First-principles data

CuPt-ordered In2PAs (11-20) (R3m, rhombohedral), thickness t = 8.4 Å
functional: PBEsol
E_surf: 0.60 J/m2

monoclinic Pb4HfSnSb2O13 (Cm, monoclinic)
functional: PBEsol
enthalpy of formation: -1.81 eV/atom

polar orthorhombic HfO2 (Pca21, orthorhombic), O_{i}^{×}, 24-atom simulation cell, Hf-rich chemical potentials
functional: r²SCAN
defect formation energy: 7.72 eV

triclinic Si2CGe (P1, triclinic), As_{Ge} (site 3 of 3), substituted fraction x = 1/6
functional: SCAN
DOS within ~0.4 eV of E_F: 0.200 states/eV per atom

anti-rutile Ti2N (100), thickness t = 5.0 Å
functional: LDA
remark: doubtful: it includes the strain energy of another functional's geometry
E_surf: 3.28 J/m2

cubic Laves phase SrPd2 (Fd-3m, cubic), v_{Sr}^{×}, 24-atom simulation cell, Pd-rich chemical potentials
functional: PBE
remark: doubtful: it includes the strain energy of another functional's geometry
defect formation energy: -0.40 eV

PbBi2ZrO6 (R3), neutral Pb-on-Bi antisite (site 2 of 2), 30-atom cell, from the pure elements
functional: WC
remark: doubtful: it includes the strain energy of another functional's geometry
defect formation energy: 0.62 eV

Cd2SSe (R-3m)
functional: PET-OMat-S (machine-learned potential)
V/N: 22.3 Å3/atom

rhombohedral TaNbWCo9 (R3m, rhombohedral)
functional: r²SCAN
remark: doubtful: it includes the strain energy of another functional's geometry
mixing enthalpy with respect to R3m Ta2WCo9 and R3m Nb2WCo9: 0.099 meV atom⁻¹

hexagonal BAs (P-6m2, hexagonal), 2D slab, 2 monolayers
functional: HSE06@PBE
remark: doubtful: the k-mesh, or the interpolation on it, may be too coarse
conduction band minimum below the vacuum level: 4.25 eV

tetragonal Mg3ZnO4 (110) (P4/mmm, tetragonal), thickness t = 8.5 Å
functional: HSE06
calculated energy band gap: 3.91 eV

monoclinic In4Al2Ga2S3Se5 (Pm, monoclinic)
functional: PBE+D3(BJ)
Ga–neighbour distance averaged over the 4 closest atoms: 2.514 angstrom
Al–neighbour distance averaged over the 4 closest atoms: 2.439 angstrom

Zr3Si3N8 (C2)
functional: PBE
direction-averaged hole mass m_h (harmonic mean): 1.458 mₑ

orthorhombic GaAl3PSb3 (Amm2, orthorhombic)
functional: PET-MAD-S 1.6 (machine-learned potential)
bulk elastic modulus: 57 GPa

rhombohedral MgSnSb2 (11-20) (R3m, rhombohedral), thickness t = 9.3 Å
functional: PBEsol
average distance from each atom to its closest neighbor: 2.767 angstrom
slab thickness between the outermost nuclei: 8.122 angstrom
smallest interatomic separation: 2.705 angstrom

trigonal HfZrCN (P3m1, trigonal)
functional: rVV10
calculated energy band gap: 0.00 eV